Computed values

Calculations on rhombohedral RbNa<sub>2</sub>Au<sub>3</sub>Sb<sub>2</sub> (rubidium sodium gold antimonide) (space group R-3m, no. 166) with DFT (PBEsol) yield an elastic constant C44 of 21.59 GPa, a highest zone-centre vibration of the computed cell of 196.8 cm⁻¹, a Poisson's ratio (Hill average) of 0.268, a longitudinal speed of sound in a polycrystal of 2.530 km/s, a transverse speed of sound in a polycrystal of 1.424 km/s and an elastic Debye temperature of 158.7 K.
Calculations on the (010) surface of Au3InSbBi (space group P21/m) (6.1 Å film) with hybrid DFT (HSE06) yield a calculated band gap of 0.00 eV.
With HISS, we obtain for the (1 1 0) surface of K2PRb (space group Fm-3m, no. 225) (11.2 Å thick film) a calculated band gap of 0.84 eV.
Calculations on an indium substitutional on aluminum (site 1 of 3) in monoclinic MgAl<sub>6</sub>HfN<sub>8</sub> (magnesium aluminum hafnium nitride) (space group C2/m, no. 12) (1 out of 12) with BEEF-vdW yield a substitution energy of 4.62 eV.
With SevenNet-l3i5 (machine-learned potential), we obtain for orthorhombic Ti<sub>3</sub>Fe<sub>2</sub>Ru<sub>4</sub>Si<sub>3</sub> (titanium iron ruthenium silicide) (space group Imm2, no. 44) a bulk modulus of 243 GPa.
Calculations on Li substituting for Au in Y3Ru2Au (space group P4/mmm) (1 in 4) with hybrid DFT (HSE06) (remark: doubtful: it includes the strain energy of another functional's geometry) yield a substitution energy of 1.39 eV.
Calculations on a neutral vanadium vacancy in monoclinic Hf<sub>2</sub>NbVN<sub>4</sub> (hafnium niobium vanadium nitride) (space group Cm, no. 8) (32-atom cell, chemical potentials of the pure elements) with PET-OMAD-S (machine-learned potential) yield a formation energy of 0.79 eV.
When bulk GeO2 (amorphous) is measured, the optical gap is 5.63 eV. With hybrid DFT (HSE06), we obtain for the (001) surface of α-cristobalite GeO2 (space group P41212) (10.8 Å film) a calculated band gap of 3.94 eV.
With DFT (r2SCAN), we obtain for Ge2Si7C (space group R3m) a volume of 18.6 Å³/atom.
Calculations on tetragonal intermetallic Nb<sub>2</sub>Ir<sub>2</sub>In (space group P4/mbm, no. 127) with PET-OMat-S (machine-learned potential) yield a lowest optical phonon at the zone centre (negative if imaginary) of 41.08 cm⁻¹.
Calculations on P substituting for Sb in CdSnAsSb (space group I212121) (25% P) with HSEsol yield a calculated widest gap near the Fermi level of 0.218 eV and a calculated gap between filled and empty levels of 0.218 eV.
Calculations on a neutral iridium vacancy in hexagonal intermetallic LaIr<sub>3</sub>Zn<sub>2</sub> (space group P6/mmm, no. 191) (36-atom cell, chemical potentials of the pure elements) with DFT (PBEsol) yield a formation energy of 1.13 eV.